LaI in P63/mmc, no. 194 was studied in MACE-MPA-0 (machine-learned potential), where its E_form equals -1.19 eV atom⁻¹.
WHfN2 in P-6m2, no. 187 was studied in RPBE, where its E_form equals -0.69 eV atom⁻¹.
Within PET-OMAD-S (machine-learned potential), LaLiSi in P63/mmc, no. 194 is found to have an E_form of -0.52 eV atom⁻¹.
Within MACE-MPA-0 (machine-learned potential), VNbCN in Pmm2, no. 25 is found to have an E_form of -0.58 eV atom⁻¹.